Computed values

Crystal  Space group  Case  Theory  Remark  Result
B2 CoTi  Pm-3m, cubic  Pb atom occupying a Co lattice site (PbCo), 1 out of 16  PBEsol+DMFT  -  max. long-lived d moment (PM state) 0.631 Bohr magnetons; largest instantaneous d-shell magnetic moment 1.638 Bohr magnetons
(11-20) NTaV surface  P3m1, trigonal  6.0 Å thin film  PBEsol+DMFT  -  max. long-lived d moment (PM state) 0.650 Bohr magnetons; largest instantaneous d-shell magnetic moment 1.934 Bohr magnetons; quasiparticle mass enhancement 1.418
Heusler AlCo2Ti  -  Cu atom occupying a Ti lattice site (CuTi), x_Cu = 25%  PBEsol+DMFT  -  max. long-lived d moment (PM state) 0.224 Bohr magnetons; largest instantaneous d-shell magnetic moment 1.584 Bohr magnetons
Cu2NiPt  I-4m2, tetragonal  -  PBEsol+DMFT  -  max. long-lived d moment (PM state) 0.353 Bohr magnetons; largest instantaneous d-shell magnetic moment 1.022 Bohr magnetons
Y2Co3Al  R-3m  -  PBEsol+DMFT  -  max. long-lived d moment (PM state) 0.227 Bohr magnetons; largest instantaneous d-shell magnetic moment 1.438 Bohr magnetons; quasiparticle mass enhancement 1.424
Co8Al  I4/mmm  (001) surface, 3.5 Å film  PBEsol+DMFT  -  max. long-lived d moment (PM state) 1.393 Bohr magnetons; largest instantaneous d-shell magnetic moment 1.795 Bohr magnetons; quasiparticle mass enhancement 5.355
InNi2PdSb  P3m1, trigonal  -  PBEsol+DMFT  -  max. long-lived d moment (PM state) 0.096 Bohr magnetons; largest instantaneous d-shell magnetic moment 0.982 Bohr magnetons; quasiparticle mass enhancement 1.284
GeIn2MnO6  R3, rhombohedral  Cu atom occupying a Mn lattice site (CuMn), 1 out of 4  PBEsol+DMFT  -  max. long-lived d moment (PM state) 4.822 Bohr magnetons; largest instantaneous d-shell magnetic moment 4.839 Bohr magnetons
OTi4  Pmmm, orthorhombic  neutral missing Ti atom (VTi) (site 2 of 6), 30 atoms/cell  PBEsol+DMFT  -  max. long-lived d moment (PM state) 0.247 Bohr magnetons; largest instantaneous d-shell magnetic moment 1.670 Bohr magnetons
AlMnPt  P63/mmc, hexagonal  -  PBEsol+DMFT  -  max. long-lived d moment (PM state) 3.475 Bohr magnetons; largest instantaneous d-shell magnetic moment 3.639 Bohr magnetons
(110) FeGe2NaO6 pyroxene surface  -  13.1 Å thin film  PBEsol+DMFT  not the ground state  max. long-lived d moment (PM state) 4.729 Bohr magnetons; largest instantaneous d-shell magnetic moment 4.754 Bohr magnetons
CsCl-type InRh  -  Sn atom occupying an In lattice site (SnIn), 1 out of 16  PBEsol+DMFT  -  max. long-lived d moment (PM state) 0.106 Bohr magnetons; largest instantaneous d-shell magnetic moment 1.141 Bohr magnetons
LaO3Ti  R-3c, rhombohedral  -  PBEsol+DMFT  -  max. long-lived d moment (PM state) 0.377 Bohr magnetons; largest instantaneous d-shell magnetic moment 1.352 Bohr magnetons
S2Se2VW  P3m1, trigonal  neutral missing Se atom (Va_Se) (site 2 of 4), 36 atoms/cell  PBEsol+DMFT  -  max. long-lived d moment (PM state) 0.545 Bohr magnetons; largest instantaneous d-shell magnetic moment 1.843 Bohr magnetons
(10-10) Al3FeSi2Zr3 surface  P-62m, hexagonal  17.1 Å thin film  PBEsol+DMFT  -  max. long-lived d moment (PM state) 0.302 Bohr magnetons; largest instantaneous d-shell magnetic moment 1.726 Bohr magnetons; quasiparticle mass enhancement 1.074
Ag6Pt5  -  (100) thin film, film thickness ~9 Å, {211}-oriented with respect to the parent cubic axes, Pd in place of the outermost Pt  PBEsol+DMFT  -  max. long-lived d moment (PM state) 0.016 Bohr magnetons; largest instantaneous d-shell magnetic moment 0.515 Bohr magnetons; quasiparticle mass enhancement 1.004